First-principles data

Q: What does SevenNet-l3i5 (machine-learned potential) give for Rb2PdF3Br (Amm2)?
A: The formation energy is -2.0 eV per atom.

Task: estimate the PBEsol result for Y2GaAlN4 (P3m1).
Answer: formation energy -1.2 eV per atom

Q: What does HSE06 give for SrZnC2N4 (Cmcm)?
A: The computed band gap is 4.4 eV.

Task: estimate the r²SCAN result for intermetallic MnW3V8 (P-4m2).
Answer: volume 14 Å³ per atom

Task: estimate the r²SCAN result for VMo (Imma) (on the lattice of NbMo) (remark: without LO-TO splitting).
Answer: highest zone-center phonon 205 cm⁻¹

Q: What does r2SCAN+SOC give for rubidium fluoride (RbF2) (I4/mmm) (constrained to the CsF2 lattice)?
A: The density of states within about 0.2 eV of the Fermi level is 1.321 states/eV per atom and the mean Fermi velocity is 1.385 10⁵ m/s.

Task: estimate the r²SCAN result for Pb4S2SeTe (P4mm).
Answer: electron effective mass 0.91 electron masses

Q: What does r²SCAN give for Mg6Se5O (P31m)?
A: The volume is 23 Å³ per atom.

Task: estimate the PBEsol result for magnesium cobalt nickel carbide (MgCoNi2C) (P4/mmm).
Answer: bulk modulus 202 GPa

Q: What does PET-OMat-S (machine-learned potential) give for intermetallic Co2RhAl (P4/mmm) (remark: doubtful: the cell is unstable against strain in DFT)?
A: The elastic constant C11 is 168.2 GPa, the elastic constant C12 is 219.6 GPa, the elastic constant C13 is 120.5 GPa, the elastic constant C33 is 208.5 GPa and the elastic constant C44 is 83.26 GPa.

Q: What does HSE06 give for Mg3BeP2O (P4/mmm)?
A: The volume is 17 Å³ per atom.

Task: estimate the r²SCAN result for barium nickel silicide (BaNi2Si) (Pmmn).
Answer: electron-phonon coupling constant λ 0.227 and electrons' mean free path at 300 K 10.56 nm

Q: What does HSE06+BSE give for ScHf2NbO8 (I-4)?
A: The binding energy of the lowest direct exciton is 0.676 eV, the energy of the lowest bright exciton is 4.425 eV and the refractive index at 589 nm with excitons is 2.322.

Task: estimate the PET-OMat-S (machine-learned potential) result for RbTlCuAuI4 (C2) (+1% axial strain in the [100] direction).
Answer: lowest optical phonon at the zone centre (negative if imaginary) 16.87 cm⁻¹

Task: estimate the PET-OMat-S (machine-learned potential) result for tantalum nickel boride (TaNi2B4) (Immm).
Answer: volume 9 Å³ per atom

Task: estimate the SOGGA11 result for In3Al2P2Sb3 (R3m).
Answer: volume 29 Å³ per atom